{"compound": "CuHfNS", "space_group": "R-3m", "system": "(11-20) surface, 5.4 Å film", "method": "HSE06", "surface energy σ [J/m^2]": 1.20}
{"compound": "BaIrRh₂In₄(101̄0) surface", "space_group": "R3̄m", "system": "film 3.9 angstroms in thickness", "method": "r²SCAN", "surface energy σ [J/m^2]": 0.99}
{"compound": "Nb₂PdAl₃(101̄0) surface", "space_group": "P6₃/mmc", "system": "film 9.0 angstroms in thickness", "method": "PBEsol", "surface energy σ [J/m^2]": 2.20}
{"compound": "Mn₃Ge(311) surface", "space_group": "Pm3̄m", "system": "film 6.5 angstroms in thickness", "method": "HSE06", "remark": "doubtful: it includes the strain energy of another functional's geometry", "surface energy σ [J/m^2]": 1.24}
{"compound": "Fe2PtNi4", "space_group": "Cm", "system": "(010) surface, 3.9 Å film", "method": "r²SCAN", "surface energy σ [J/m^2]": 2.28}
{"compound": "HfNbCoSi₂(010) surface", "space_group": "C2/m", "system": "film 5.7 angstroms in thickness", "method": "r²SCAN", "surface energy σ [J/m^2]": 2.66}
{"compound": "CsKNa₂Te₂(101̄0) surface", "space_group": "P3̄m1", "system": "film 13.9 angstroms in thickness", "method": "WC", "remark": "doubtful: it includes the strain energy of another functional's geometry", "surface energy σ [J/m^2]": 0.52}
{"compound": "BaSc₂S₃(112̄0) surface", "space_group": "P3̄m1", "system": "film 7.6 angstroms in thickness", "method": "r²SCAN+SOC", "surface energy σ [J/m^2]": 0.82}
{"compound": "GeSiCSn", "space_group": "Pmm2", "system": "(100) surface, 16.2 Å film", "method": "LDA", "remark": "doubtful: it includes the strain energy of another functional's geometry", "surface energy σ [J/m^2]": 0.68}
{"compound": "Na₂SrO₂(112̄0) surface", "space_group": "P3̄m1", "system": "film 5.6 angstroms in thickness", "method": "TM", "remark": "doubtful: it includes the strain energy of another functional's geometry", "surface energy σ [J/m^2]": 1.04}
{"compound": "GeSb₂Te₄(101̄1) surface", "space_group": "R3̄m", "system": "film 7.3 angstroms in thickness", "method": "r²SCAN", "remark": "doubtful: it includes the strain energy of another functional's geometry", "surface energy σ [J/m^2]": 0.23}
{"compound": "MgGa₂GeO₆(100) surface", "space_group": "C2/c", "system": "film 8.3 angstroms in thickness", "method": "r²SCAN+D3(BJ)", "surface energy σ [J/m^2]": 0.47}
{"compound": "YNiSn", "space_group": "P-62m", "system": "(10-10) surface, 18.7 Å film", "method": "r²SCAN+rVV10", "remark": "doubtful: it includes the strain energy of another functional's geometry", "surface energy σ [J/m^2]": 1.68}
{"compound": "Pb₂SnS₂Se(101̄0) surface", "space_group": "P3̄m1", "system": "film 10.9 angstroms in thickness", "method": "LDA", "remark": "doubtful: it includes the strain energy of another functional's geometry", "surface energy σ [J/m^2]": 0.47}
{"compound": "YCoRuGe₂(100) surface", "space_group": "I4̄m2", "system": "film 8.1 angstroms in thickness", "method": "rev-vdW-DF2", "remark": "doubtful: it includes the strain energy of another functional's geometry", "surface energy σ [J/m^2]": 2.02}
{"compound": "TaMo7", "space_group": "R-3m", "system": "(10-10) surface, 6.4 Å film", "method": "PET-OMat-S (machine-learned potential)", "surface energy σ [J/m^2]": 2.98}
{"compound": "Ta₂WGe₃Si₃(001) surface", "space_group": "C2", "system": "film 19.8 angstroms in thickness", "method": "optB88-vdW", "remark": "doubtful: it includes the strain energy of another functional's geometry", "surface energy σ [J/m^2]": 1.78}
{"compound": "MoSi₂O₆(001) surface", "space_group": "C2/c", "system": "film 4.9 angstroms in thickness", "method": "vdW-DF-cx", "remark": "doubtful: it includes the strain energy of another functional's geometry", "surface energy σ [J/m^2]": 2.15}
{"compound": "Sc₅Sb₄S(110) surface", "space_group": "I4/mmm", "system": "film 5.7 angstroms in thickness", "method": "HSE06", "remark": "doubtful: it includes the strain energy of another functional's geometry", "surface energy σ [J/m^2]": 0.49}
{"compound": "Mg2C3", "space_group": "C2/m", "system": "(010) surface, 9.3 Å film", "method": "r²SCAN+rVV10", "remark": "doubtful: it includes the strain energy of another functional's geometry", "surface energy σ [J/m^2]": 0.95}
{"compound": "CsAlTe₂(001) surface", "space_group": "C2/c", "system": "film 11.9 angstroms in thickness", "method": "PET-MAD-S 1.6 (machine-learned potential)", "surface energy σ [J/m^2]": 0.32}
{"compound": "InAl2P2As", "space_group": "P63mc", "system": "(10-10) surface, 10.4 Å film", "method": "PET-OMat-S (machine-learned potential)", "surface energy σ [J/m^2]": 0.52}
{"compound": "Sc₂Ag₂C(101̄1) surface", "space_group": "R3̄m", "system": "film 11.2 angstroms in thickness", "method": "r²SCAN", "remark": "doubtful: the cells may differ in a second way, such as a distortion that only some of them made, so their differences needn't come from the stated change", "surface energy σ [J/m^2]": 1.08}
{"compound": "MnFe₅Al₆(010) surface", "space_group": "Cmmm", "system": "film 18.2 angstroms in thickness", "method": "SevenNet-0 (machine-learned potential)", "surface energy σ [J/m^2]": 1.63}
{"compound": "In₂GaAs₂Sb(100) surface", "space_group": "I4̄m2", "system": "film 4.3 angstroms in thickness", "method": "r²SCAN", "surface energy σ [J/m^2]": 0.43}
{"compound": "Hf₄C₃(112̄0) surface", "space_group": "R3̄m", "system": "film 8.2 angstroms in thickness", "method": "MACE-MPA-0 (machine-learned potential)", "surface energy σ [J/m^2]": 2.66}
{"compound": "NbCoNiAl", "space_group": "F-43m", "system": "(110) surface, 4.2 Å film", "method": "PET-OMat-S (machine-learned potential)", "surface energy σ [J/m^2]": 1.79}
{"compound": "CoPdAu₂Sn₄(010) surface", "space_group": "C2/m", "system": "film 4.1 angstroms in thickness", "method": "PBEsol", "surface energy σ [J/m^2]": 0.94}
{"compound": "HfZr₂Ti₂N₅(110) surface", "space_group": "I4mm", "system": "film 6.6 angstroms in thickness", "method": "SevenNet-l3i5 (machine-learned potential)", "surface energy σ [J/m^2]": 1.39}
{"compound": "Zr₂Ru₃PdSi₃(010) surface", "space_group": "Amm2", "system": "film 16.3 angstroms in thickness", "method": "PET-OMAD-S (machine-learned potential)", "surface energy σ [J/m^2]": 2.48}
{"compound": "Ca₂PN₃(001) surface", "space_group": "Cmce", "system": "film 16.8 angstroms in thickness", "method": "r²SCAN+D3(BJ)", "surface energy σ [J/m^2]": 1.53}
{"compound": "ordered Mg₀.₅Zn₀.₅Se(110) surface", "space_group": "I4̄2d", "system": "film 4.1 angstroms in thickness", "method": "PET-OMat-S (machine-learned potential)", "surface energy σ [J/m^2]": 0.30}